Computed values

Q: What does r2SCAN+U give for the magnesium manganese niobium oxide Mg30MnNbO32 [P4/mmm]?
A: The shear modulus μ is 126 GPa and the tensile modulus is 301 GPa.

Q: What does r²SCAN give for Sr3NpO6 [R-3] (temperature: 300)?
A: The fractional four-phonon contribution to the inverse lifetime of heat-carrying phonons at room temperature from Boltzmann transport theory at the r2SCAN level is 3.0 % and the phonon mean free path at 50% cumulative lattice thermal conductivity at room temperature (BTE, r2SCAN) is 80.2 nm.

Task: estimate the r2SCAN+rVV10 result for CsHg2Cl5 [P21/m].
Answer: net magnetic moment μ 0.0 μB per atom

Task: estimate the r²SCAN result for Fe5Ir intermetallic [Cmmm].
Answer: formation energy per atom -0.1 eV/atom

Q: What does PBEsol give for YCrB4 [Pbam]?
A: The shear modulus μ is 217 GPa and the tensile modulus is 491 GPa.

Q: What does r2SCAN+U give for chromium niobate (CrNbO4) [C2/m]?
A: The formation energy per atom is -2.7 eV/atom.

Q: What does Boltzmann equation in PET-OMat, on a structure that the potential relaxed and DFT didn't give for the magnesium nickel oxide Mg3NiO4 [Pm-3m] (temperature: 300) (remark: without scattering by spins)?
A: The mean lattice thermal conductivity κL at room temperature (BTE, machine learning potential) is 26.32 W/m-K, the κL along the highest-κL direction (BTE, MLIP, 300 K) is 26.32 W/m-K, the LTC in the most thermally resistive direction at room temperature from the phonon Boltzmann equation with MLIP force constants is 26.32 W/m-K, the lattice thermal conductivity anisotropy ratio κ_max/κ_min at room temperature (BTE, machine-learned potential) is 1.00, the average isotopically pure lattice thermal conductivity at room temperature (BTE, machine-learning potential) is 27.53 W/m-K and the phonon thermal conductivity along a at room temperature from the BTE with MLIP force constants is 26.32 W/m-K.

Q: What does r2SCAN, with independent particles give for MoFeB [Pnma]?
A: The film k at 193 nm is 2.49, the 193 nm refractive index (RI) of the film is 1.69 and the absorber thickness for OD = 3 at λ = 193 nm is 43 nm.